Calculated properties

sapphire (Al₂O₃), (0001) slab, 6.5 Å thick layer / DFT (LDA) / electron affinity χ 2.3 eV [experiment: Al2O3 (phase not stated): electron affinity = 1.35 eV]
Bi₂Sb₂S₃Te₂Se [Cm], nanosheet, thickness of 2 layers / RPBE+D3 (remark: doubtful) / electron affinity χ 4.1 eV
(001)-oriented trirutile-type MgTa₂O₆ surface, 18.4 Å thick layer / RPBE / electron affinity χ 4.5 eV
(10-10)-oriented InGaS₃ surface [R32], 3.7 Å thick layer / DFT-PBE / electron affinity χ 4.4 eV
CuPt-ordered Ga2PAs [R3m], (11-20) surface, 6.0 Å film / DFT-PBE / electron affinity χ 4.8 eV
(11-20)-oriented NaLuS₂ surface [R-3m], 7.7 Å thick layer / DFT-PBE / electron affinity χ 2.3 eV
AlBP2, Si substituting for Al in a sheet, 1 in 8 / PBE0@PBE / electron affinity χ 3.1 eV
(001)-oriented AgP₂ surface [P2₁/c], 10.7 Å thick layer / DFT-PBE / electron affinity χ 5.1 eV
InAl4P3As2 [Cm], (010) surface, 8.0 Å film / DFT-PBE / electron affinity χ 4.2 eV
WS₂, nanosheet / MS2 / electron affinity χ 3.8 eV
HfTiO4 [Pc], (010) surface, 15.0 Å film / vdW-DF-cx / electron affinity χ 4.5 eV
chalcopyrite MgSiN2 [I-42d], (110) surface, 4.9 Å film / DFT-r2SCAN / electron affinity χ 2.8 eV